In-Ga-Zn oxide (amorphous, 2:3:1 metal atomic ratio), O atom (of a hydroxyl; neighbours Ga at 1.91 Å (which has 4 O), Ga at 1.98 Å (5 O), In at 2.50 Å (6 O); H at 0.983 Å; 0.98 Å from the defect) at interstitial H (charge +1; as a hydroxyl; nearest metals Ga at 2.4 Å, Ga at 2.5 Å, Ga at 2.8 Å, Ga at 2.8 Å and In at 3.2 Å), spectral broadening 1 eV, measured ZnO peak used as the energy calibration standard by r2SCAN with half a core hole (remark: such values missed their lab check; a learned potential made the glass) => onset of the O K-edge absorption (where the cross-section reaches 0.25 Mb) 534.75 eV, centroid of the O K-edge absorption (over 528 to 548 eV) 540.65 eV, peak energy of the O K-edge absorption (1st of 3 peaks) 536.0 eV, peak energy of the O K-edge absorption (2nd of 3 peaks) 537.6 eV, peak energy of the O K-edge absorption (3rd of 3 peaks) 541.1 eV
diamond (Fd-3m) with B on 0.781% of the C sites (1.4×10²¹ cm⁻³), periodic array of neutral dopants, at the undoped r2SCAN lattice, no spin-orbit coupling by r2SCAN (remark: not checked against measurements) => band velocity relative to the undoped band's (corrected for the array's band folding, at the Fermi surface) 0.96, spectral weight kept by the unfolded band (at the Fermi surface) 90 %, share of the band on B (at the Fermi surface) 3.8 %, share of the band on the replaced atom before doping (at the Fermi surface) 0.8 %
a-In-Ga-O (cation ratio In:Ga = 2:1), In atom (bonded to 5 O; 3.78 Å from the defect) at an O vacancy (charge 0; the missing O was bonded to 2 In and 1 Ga; nearest metals In at 1.7 Å, In at 1.9 Å, Ga at 2.0 Å, In at 3.6 Å and In at 3.8 Å) by HSE06 on r2SCAN geometries (remark: such values missed their lab check, which had only other elements; a learned potential made the glass) => quadrupole coupling C_Q of ¹¹⁵In 296 MHz
melt-quenched amorphous InGaZnO4 (quench rate 3 K/ps), In atom (neighbours O at 2.07, 2.15, 2.18, 2.19, 2.22 and 2.24 Å; nearest metal Zn at 3.02 Å; 3.31 Å from the defect) at an O vacancy with one H 4.1 Å away (charge 0; as H on metal; the missing O was bonded to 1 In, 1 Ga and 1 Zn; the metals nearest to the vacant site are In at 2.2 Å, Zn at 2.3 Å, In at 2.5 Å, Zn at 2.5 Å and Zn at 3.2 Å) by LAK on r2SCAN geometries (remark: not checked against measurements; a learned potential made the glass; the structure isn't a minimum in HSE06; it may ionize in a larger cell; the isotropic part lacks core polarization; this form is never the stable one in HSE06) => isotropic ¹¹⁵In hyperfine coupling 138 MHz, principal ¹¹⁵In hyperfine value (smallest in size) 135 MHz, principal ¹¹⁵In hyperfine value (middle in size) 135 MHz, principal ¹¹⁵In hyperfine value (largest in size) 143 MHz
wurtzite GaN, nearest-neighbor Ga_i–Ca_Ga pair, most stable configuration of each charge state by HSE06 (remark: not checked against measurements) => transition level above the valence band top at a hydrostatic volume change of -1.5% (+2/0) 3.153 eV, transition level above the valence band top at a hydrostatic volume change of +1.5% (+2/0) 2.989 eV, transition level above the valence band top at -2% biaxial strain in the (001) plane (+2/0) 3.007 eV, transition level above the valence band top at +2% biaxial strain in the (001) plane (+2/0) 2.939 eV, transition level above the valence band top at -1% strain under uniaxial stress along [100] in the most favourable orientation (+2/0) 3.000 eV, transition level above the valence band top at +1% strain under uniaxial stress along [100] in the most favourable orientation (+2/0) 3.010 eV
amorphous In-Ga-Zn oxide (In:Ga:Zn = 10:1:1), O atom (bonded to 3 In and 1 Zn; 3.36 Å from the defect) at an O vacancy holding one H (charge +1; as H on metal; the missing O was bonded to 4 In; nearest metals In at 2.0 Å, In at 2.5 Å, In at 2.6 Å, In at 3.4 Å and In at 4.2 Å) by r2SCAN (remark: such values missed their lab check; a learned potential made the glass) => quadrupole coupling C_Q of ¹⁷O 2.98 MHz, field-gradient asymmetry η 0.42
Ge(100)-(2×1) saturated with coadsorbed OH and H (one of each per dimer, OH in a same-side arrangement along the row), etch step (*Ge)2(*GeH)Ge(OH) + HF(g) + HF(g) → (*Ge)2(*GeH)GeF + HF(g) + H2O(g) (HF replacing OH, with a second HF as the proton's relay), at the Ge whose 1.80 Å bond ruptures, initially bound to O at 1.80 Å and to Ge at 2.44, 2.45 and 2.52 Å, lateral cell area 1.28 nm² by r2SCAN+rVV10 (remark: so low a frequency is only rough) => lower bound on the transition state's imaginary frequency 73 cm-1
wet-etch step in which aqueous F⁻ breaks the Si-O bond of the SiO2 cluster model SiF3-OSiH3, associative pathway, 3 additional explicit waters, etchant concentration 1 mol/L by ωB97M-V/SMD//B3LYP-D4 (remark: this method missed its lab check; the change with temperature is unreliable) => Gibbs energy barrier at 80 °C (largest rise from the reactants or any minimum reached first) 43.1 kJ/mol, log10 of the Eyring rate per bond in s⁻¹ (80 °C, 1 mol/L of etchant) 6.5
Ag(111) + 13.9 S/nm² (adsorbed on the bare surface), in-plane supercell area: 0.86 nm2 by r2SCAN+rVV10 (remark: a rebuilt layer, which a real surface needn't reach) => mean Bader charge before the modification (surface Ag bonded to 2 S of the added atoms) 0.01 e, mean Bader charge after the modification (surface Ag bonded to 2 S of the added atoms) 0.27 e, mean length of the intact back bonds to Ag before the modification (surface Ag bonded to 2 S of the added atoms) 2.880 Å, mean length of the intact back bonds to Ag after the modification (surface Ag bonded to 2 S of the added atoms) 2.955 Å
TiO2(001) (anatase, hydroxylated, terminal OH at 4.7 nm⁻²), surface O atom (bonded to 2 Ti, and to Zr of the adsorbate; 1.3 Å below the adsorbate-free surface's top heavy atom; one of 2 alike) beside the adsorbed product of the step O-H* + Zr(NMe2)4 → O-Zr(NMe2)3* + HNMe2, surface coverage 0.78 nm⁻² by PBEsol ΔSCF on r2SCAN+rVV10 geometries (remark: its lab check passed, but had no case like this; the real surface's full reconstruction is left out; the product may have lower forms) => core-level O 1s binding energy (from the vacuum level of the adsorbate-free surface, calibrated to one measured line) 535.53 eV, core-level O 1s binding-energy shift (relative to the substrate's own line) -0.16 eV
dissociation of adsorbed Al(CH3)2Cl into adsorbed Al(CH3)2 and Cl on CH3-precovered Al/Co-terminated CoAl(110) (6.6 CH3/nm²), periodic surface cell of 0.91 square nanometres by harmonic transition-state theory on RPBE//rev-vdW-DF2 (remark: the barrier may be too high, as the path starts above the reactants' lowest state; the saddle has no imaginary mode on a rigid slab; the layer rearranges into a higher form than its reference, and a lower one may exist; any barrier to entering the layer is left out) => log10 of the reaction probability per collision from the gas (300 °C, if the layer doesn't block it) -24.7
bare, unpassivated (001) surface of the monoclinic polymorph of HfO2, C atom (bonded to 3 H and Si; one of 3 alike) of intact adsorbed SiMe3Cl, surface coverage 0.95 nm⁻² by PBEsol ΔSCF on r2SCAN+rVV10 geometries (remark: its lab check passed, but had no case like this; the surface is metastable, as it has a lower form; at best metastable, as a reacted form is lower; a bond of the surface opens) => core-level C 1s binding energy (from the vacuum level of the adsorbate-free surface, calibrated to one measured line) 290.38 eV
the reaction AlH(CH3)2* → Al(CH3)2* + H* on Al/Sc-terminated Al3Sc(111) precovered with 8.6 Cl per nm², 1.16 nm² cell by optB88-vdW//rev-vdW-DF2 (remark: this method puts whole depositions too far uphill; the layer rearranges into a higher form than its reference, and a lower one may exist) => reaction energy (each species adsorbed separately) -0.36 eV
reaction H2* → 2 H* on Al/Cu-terminated θ-CuAl2(101) by harmonic transition-state theory on optB88-vdW//rev-vdW-DF2 (remark: the same calculation in rev-vdW-DF2 missed its lab check on barriers; only an estimate, as no saddle converged) => log10 of the forward rate constant in s⁻¹ (200 °C) 2.4, log10 of the forward rate constant in s⁻¹ (300 °C) 3.6, log10 of the forward rate constant in s⁻¹ (400 °C) 4.5, log10 of the backward rate constant in s⁻¹ (300 °C, per site at unit coverages) 3.3, log10 of the reaction probability per collision from the gas (300 °C) -7.7
adsorbate-free Re(0001) surface, ordered monolayer of the amine C18H39N (R-NH2 → RNH2*, R = octadecyl), molecules packed at 3.81 per nm², 1 to a cell by optB88-vdW on rev-vdW-DF2 geometries (remark: not checked against measurements) => reaction energy per molecule (from the uncoated surface and the gas, negative if favourable) -3.14 eV
gaseous SbH(NHMe)2, name: hydridobis(methylamido)antimony by binary-encounter-Bethe (BEB) theory on Hartree-Fock orbitals with an ωB97M-V threshold (remark: not checked against measurements) => total electron-impact ionization cross section at 10 eV 0.392 Å², total electron-impact ionization cross section at 12 eV 1.29 Å², total electron-impact ionization cross section at 15 eV 2.90 Å², total electron-impact ionization cross section at 20 eV 6.21 Å²
In-Ga-Zn oxide (amorphous, 2:1:3 metal atomic ratio), O atom (neighbours In at 2.12 Å (which has 6 O), In at 2.13 Å (6 O), In at 2.21 Å (6 O), In at 2.26 Å (6 O)), non-defective cell, melt-quench realization 7, spectrum broadened by 1 eV, photon energies calibrated using the experimental ZnO peak by r2SCAN with half a core hole (remark: not checked against measurements; a learned potential made the glass) => peak cross-section of the O K-edge absorption (1st of 3 peaks) 1.28 Mb, peak cross-section of the O K-edge absorption (2nd of 3 peaks) 1.00 Mb, peak cross-section of the O K-edge absorption (3rd of 3 peaks) 0.98 Mb
reaction of the SiGe oxide model cluster Si(OH)3-OGe(OH)3 with H3PO4 and H3O⁺ in water that breaks the Si–O bond, associative route in 1 M pre-associated etchant with 3 extra explicit solvent waters, an alternative to the lowest-lying route located by LC-ωPBE-D3(BJ)/SMD//B3LYP-D4 (remark: this method missed its lab check) => Gibbs energy barrier at 25 °C (largest rise from the reactants or any minimum reached first) 58.6 kJ/mol
a Si vacancy near the interface of SiO2 on Si(001) (model 3), 4.9 Å into the Si from interface 1, at a site bonded to 4 Si, Fermi level at the VBM of Si, against Si by HISS (remark: one site in one model; not checked against measurements) => formation energy (charge +2) 4.03 eV, formation energy (charge +1) 3.85 eV, formation energy (charge -2) 6.23 eV
Ni(PF3) on PF3-precovered (1.9 nm⁻²) Ni-terminated δ-Ni2Si(100), b<a<c, periodic surface cell of 1.05 square nanometres by optB88-vdW//rev-vdW-DF2 (remark: the same calculation in rev-vdW-DF2 missed its lab check on clean surfaces) => formation energy (against Ni(s), HF(g), PH3(g) and H2(g)) -3.14 eV, change in adsorption energy from the clean surface (positive if weaker) 0.00 eV
metal-insulator-metal stack (monoclinic HfO2(001), TaN(001) electrodes), added Cl atom (bonded to 1 Ta at 2.48 Å and 2 Hf at 2.52 to 2.56 Å; 2.2 Å into the monoclinic HfO2(001) from the electrode's outer plane) at Cl on O's site (2.2 Å into the monoclinic HfO2(001) from the electrode's outer plane) in a stack by r2SCAN (remark: one small model of the interface; the stack has a lower, rebuilt form) => Bader charge of Cl (ground state) -0.77 e, gain of electrons on the atom with a core hole (in the bands within about 1 eV of the Fermi level) 0.04
a-In-Zn-O (cation ratio In:Zn = 2:1), O atom (neighbours In at 2.07 Å (which has 5 O), In at 2.10 Å (5 O), In at 2.13 Å (5 O); 2.63 Å from the defect) at an O vacancy (charge 0; the missing O was bonded to 3 In and 1 Zn; nearest metals In at 1.6 Å, In at 2.1 Å, In at 2.4 Å, Zn at 2.7 Å and In at 3.7 Å) by LAK ΔSCF on r2SCAN geometries (remark: not checked against measurements; a learned potential made the glass; it may ionize in a larger cell) => core-level O 1s binding-energy shift (relative to its element's mean in the defect-free film) -0.20 eV
α-cristobalite SiO2(101) surface with 4.9 single silanol groups per nm², adsorbed product of the step O-SiHMe(OEt)* + O3 → O-SiH(OEt)(OOOMe)* (earlier: SiHMe(OEt)2 binds at O-H and loses OEt as EtOH), surface coverage 0.61 nm⁻² by r2SCAN on r2SCAN+rVV10 geometries (remark: the product may have lower forms) => shift of the vacuum level by the adsorbate (relative to the adsorbate-free surface) -0.29 eV
bare rutile GeO2(110), ordered monolayer of the alcohol C18H38O (R-OH → RO* + H*, R = octadecyl, H* on a surface anion), 2.8 molecules per nm², 1 per cell by BEEF-vdW on rev-vdW-DF2 geometries (remark: not checked against measurements; sensitive to the slab's thickness) => reaction energy per molecule (from the uncoated surface and the gas, negative if favourable) -2.32 eV
the reaction H2O* + Cl* → HCl* + OH* on Mo(110) precovered with 5.3 Cl per nm², 1.12 nm² cell by rev-vdW-DF2 (remark: not checked against measurements; the layer rearranges into a higher form than its reference, and a lower one may exist; an adsorbed state may be short-lived) => reaction energy (each species adsorbed separately) 0.83 eV
zinc replacing one titanium atom 1.0 Å below the silicon-terminated (021) face of C49-TiSi2, axes a < c < b, Zn relaxes off the site by RPBE on rescaled rev-vdW-DF2 geometries (remark: the same calculation in rev-vdW-DF2 missed its lab check on pure metals; the real surface would probably be partly covered by its own adatoms) => substitution energy (Zn taken from solid Zn, Ti returned to solid Ti) 2.06 eV
short-circuited metal-insulator-metal stack of Rh(110), monoclinic P21/c ZrO2(001) and Rh(110), 8 cation planes, clamped to the polar-phase lattice, diad axis a along the polar phase's long axis, fcc rhodium electrodes lattice-matched to the film, ideally abrupt, monodomain by PBEsol with a finer k-mesh on r2SCAN+rVV10 geometries (remark: not checked against measurements) => energy relative to the same capacitor with a polar film -45 meV per formula unit
LaF3(0001), ligand transfer F* + B(OCH3)3 → OCH3* + BF(OCH3)2, which hands OCH3 to a top La atom (originally bonded to 9 F), in-plane supercell area: 1.33 nm2 by ωB97M-V//r2SCAN+rVV10 (remark: r2SCAN+rVV10 missed its lab check on barriers; a higher saddle may lie on the way; a lower path may exist; the saddle covers only a later part of the step) => activation barrier (from the adsorbed state) 1.21 eV, transition-state energy (relative to the separated reactants) -0.07 eV
bilayer of GaSe-type GaInSe2 (Se-In-Ga-Se from the bottom) on ZrSe2 in AbC BaaB stacking, stacking sequence read from the bottom up, capital letters denote anions, lattice-matched by strain by LDA (remark: not checked against measurements) => calculated band gap 0.40 eV
initially pristine α-Al2O3(1-102) after substitution of 2 F for each of 6.6 O atoms per nm², in-plane supercell area: 1.22 nm2 by RPBE//r2SCAN+rVV10 (remark: a rebuilt layer, which a real surface needn't reach) => shift of the vacuum level from the unmodified surface (against the potential deep in the slab) 2.37 eV
gaseous IrO2Cl2, name: dichlorodioxoiridium by G0W0@ωB97X-D3(BJ)//ωB97X-D3(BJ) (remark: not checked against measurements) => binding energy of occupied level 1 (counted from the highest, with levels of like energy grouped) 10.1 eV, binding energy of occupied level 2 (counted from the highest, with levels of like energy grouped) 10.6 eV, binding energy of occupied level 3 (counted from the highest, with levels of like energy grouped) 11.9 eV, binding energy of occupied level 4 (counted from the highest, with levels of like energy grouped) 12.1 eV, binding energy of occupied level 5 (counted from the highest, with levels of like energy grouped) 12.4 eV, binding energy of occupied level 6 (counted from the highest, with levels of like energy grouped) 12.6 eV
Cl-doped ZnSe (F-43m, 6.25% of Se sites substituted, 1.4×10²¹ cm⁻³), periodically doped with neutral impurities, r2SCAN cell parameters from before doping, excluding SOC by LAK on r2SCAN geometries (remark: the same calculation in HSE06 missed its lab check) => calculated change in the band gap on doping (between the host-like band edges) -0.061 eV